At the PBEsol on HSE06 geometries level, Y on Hf's site next to Y on Hf's site in monoclinic HfO2 [P21/c] (charge -1, spin 1/2, about C1 symmetry, nucleus: O with 2 Hf at 2.00 to 2.09 Å and 1 Y at 2.17 Å, 2.82 Å from the atom with the most spin) (remark: a lower, rearranged state exists) shows a ¹⁷O hyperfine coupling (A$_{xx}$ + A$_{yy}$ + A$_{zz}$)/3 of -4.37 MHz, an axial component of the ¹⁷O hyperfine tensor, (A∥ − A$_{iso}$)/2 of -7.83 MHz, a nuclear quadrupole coupling constant of ¹⁷O of 1.53 MHz and a spin density integrated over the atom's Voronoi cell of 0.050 electrons.
At the HSE level, silicon incorporated on the aluminum sublattice neighboring germanium incorporated on the aluminum sublattice in α-Al$_2$O$_3$ (charge -1, spin 1/2, about C3 symmetry, nucleus: O with 3 Al at 1.80 to 1.87 Å and 1 Ge at 2.04 Å, 2.04 Å from the atom with the most spin, mean of 3 alike) (remark: this charge is never the stable one) shows a ¹⁷O hyperfine coupling (A$_{xx}$ + A$_{yy}$ + A$_{zz}$)/3 of 7.47 MHz, an axial component of the ¹⁷O hyperfine tensor, (A∥ − A$_{iso}$)/2 of -3.74 MHz, a nuclear quadrupole coupling constant of ¹⁷O of -2.38 MHz, an asymmetry parameter of the electric-field-gradient (EFG) tensor of 0.83, a spin density integrated over the atom's Voronoi cell of 0.024 electrons and a spin-up minus spin-down s occupation in the atom's PAW sphere of -0.001 electrons.
According to HSE, La on Hf's site next to Ta on Hf's site in HfZrO4 [Pc] (polar orthorhombic phase, Hf and Zr in alternate (001) planes, charge -1, spin 1/2, about C1 symmetry, nucleus: O with 1 Ta at 1.97 Å, 1 Zr at 2.08 Å and 1 La at 2.40 Å, 1.97 Å from the atom with the most spin) has a ¹⁷O hyperfine coupling (A$_{xx}$ + A$_{yy}$ + A$_{zz}$)/3 of 3.75 MHz, an axial component of the ¹⁷O hyperfine tensor, (A∥ − A$_{iso}$)/2 of -4.90 MHz, a nuclear quadrupole coupling constant of ¹⁷O of 2.42 MHz, an asymmetry parameter of the electric-field-gradient (EFG) tensor of 0.75, a spin density integrated over the atom's Voronoi cell of 0.049 electrons and an atomic p spin population ρ$_p$ (PAW sphere) of 0.007 electrons.
At the HSE level, S on O's site next to S on O's site in α-quartz SiO2 [P3221] (charge +1, spin 1/2, about C2 symmetry, nucleus: O with 2 Si at 1.60 to 1.62 Å, 3.08 Å from the atom with the most spin, mean of 2 alike) shows a ¹⁷O hyperfine coupling (A$_{xx}$ + A$_{yy}$ + A$_{zz}$)/3 of 0.99 MHz, an axial component of the ¹⁷O hyperfine tensor, (A∥ − A$_{iso}$)/2 of -0.39 MHz, a nuclear quadrupole coupling constant of ¹⁷O of -5.52 MHz, an asymmetry parameter of the electric-field-gradient (EFG) tensor of 0.21, a spin density integrated over the atom's Voronoi cell of 0.002 electrons and an atomic p spin population ρ$_p$ (PAW sphere) of 0.001 electrons.